First-principles data

Formula; Symmetry; Case; Functional; Remark; Result
SnGeBi4Se4Te4; -; neutral Sn-on-Bi antisite (site 2 of 4) in a sheet, 28-atom cell; PBEsol; doubtful; work function 5.16 eV
ordered Sb2Se1.5Te1.5; Cm; -; r2SCAN+D3(BJ); -; "unit-cell parameter a 20.22 Å; cell length b 4.153 Å; unit-cell edge length c 7.188 Å; crystal density 6.135 g cm⁻³; average nearest-neighbor distance ⟨dNN⟩ 2.914 Å; ∠(a, c) of the conventional cell 96.90 °"